DFT results

| Compound | Method | Length of the Lu-F bond to the dissociating ligand before dissociation [Å] | Wiberg-Mayer bond order to the leaving group (total) | Relaxed force constant of the bond that breaks [N/m] | q_Bader(leaving ligand) in the reactant [e] | Electronic dissociation energy to frozen fragments [kJ mol⁻¹] |
|---|---|---|---|---|---|---|
| the gas-phase reaction LuF3 → LuF2 + F | PBE0-D3(BJ) | 1.965 | 0.75 | 317 | -0.77 | 610 |